First-principles data

silver tetrabromomercurate(II) (I-42m), (101) slab, 10.7 Å film
functional: DFT (PBEsol)
E_vac − E_VBM: 6.45 eV

anti-PbCl2-type dirubidium telluride, (010) slab, 5.5 Å film
functional: r²SCAN+D3(BJ)-ATM
E_vac − E_VBM: 2.86 eV
measured: Rb2Te (phase not stated): ionisation energy = 3.7 eV (photoemission threshold)